formula  system  functional  remark  result
single-layer H-MoTe2 atop a polar single layer of α-In2Se3-structured Ga2Te3  2×2 on √3×√3 cells, rotated by 30°, the polar layer strained to fit, the polar layer's dipole towards H-MoTe2, which lies on its fourfold side  optB86b-vdW  not checked against measurements; rough, as the gap is nearly or fully closed  electrostatic potential difference (top vacuum minus bottom vacuum) 0.708 V
interstitial O near the a-ZrO2/a-Al2O3 interface  1.5 Å into the amorphous Al2O3 from interface 1, bonded to 1 Al + 3 Zr at charge +2, bonded to 3 Al + 1 Zr at charge -2, Fermi level at the VBM of amorphous ZrO2, against O2 molecules  HISS  one site in one model; not converged with the cell's size; not checked against measurements  defect formation energy in charge state -1 3.54 eV